Calculated properties

* freestanding (-101)-oriented monoclinic HfO2 (P21/c) thin film with a thickness of 8 cation layers, 5 H2O adsorbed on each surface per 35 Å² cell: one-shot HSE06 on r2SCAN+rVV10 orbitals and geometries (remark: not checked against measurements; some molecules are loosely bound and turn easily; sensitive to the arrangement of H; the k-mesh can miss a band edge) IP (average of both sides) 6.71 eV, electron affinity averaged over both surfaces 0.92 eV
* free-standing (100) slab of polar orthorhombic (Pca21) Hf0.5Zr0.5O2 with 6 cation layers, alternating hafnium and zirconium planes, polar along c, strained +3% in both in-plane directions, both faces bare: one-shot HSE06 on r2SCAN+rVV10 orbitals and geometries (remark: this method missed its lab check; it may have no barrier to the lower form; only metastable; the k-mesh can miss a band edge) bulk-referenced ionization potential of the positively polarized surface 8.01 eV
* 10-cation-layer rutile (P42/mnm) GeO2(001) slab in vacuum, 2×2 in-plane cell, uptake of 4 HF per face per 78 Å²: one-shot HSE06 on r2SCAN+rVV10 orbitals and geometries (remark: this method missed its lab check; sensitive to the arrangement of H; the k-mesh can miss a band edge) ionisation potential from the bulk valence band maximum averaged over the two faces 8.59 eV
* free-standing (011) slab of nonpolar orthorhombic (Pbcn) ZrO2 with 8 cation layers, indices based on a 5.0 × 5.6 × 5.2 Å unit cell, bare surfaces: one-shot HSE06 on r2SCAN+rVV10 orbitals and geometries (remark: this method missed its lab check; the Pbcn crystal isn't quite a minimum; it may have no barrier to the lower form; only metastable; the k-mesh can miss a band edge) ionisation potential from the bulk valence band maximum averaged over the two faces 7.13 eV
* free-standing (010) slab of polar orthorhombic (Pca21) ZrO2 with 6 cation layers, 2 Y_Zr (top cation layer) + 1 V_O per 2×1 cell, cell area 54 Å², clean slab, polar axis ∥ [001]: one-shot HSE06 on r2SCAN+rVV10 orbitals and geometries (remark: not checked against measurements; the k-mesh can miss a band edge) ionisation energy I for the face near the dopant sites 7.24 eV, far-side ionization potential (IP) 8.76 eV, electron affinity Eea of the film face nearer the dopant atoms 2.30 eV, electron affinity (EA) at the face farther from the dopants 3.82 eV, calculated band gap (counting any surface states) 4.94 eV